At the DFT-PBE level, ZnSiCS (R3m, no. 160) shows an average DOS within approximately ±0.4 eV of the Fermi level of 0.218 states/eV per atom. At the SevenNet-0 (machine-learned potential) level, a neutral vacancy on the Al sublattice (V$_{Al}$) in Sc$_{3}$AlN$_{4}$ (Cmmm, no. 65) (32-atom cell, from the pure elements) shows an E$_{form}$ of 6.2 eV.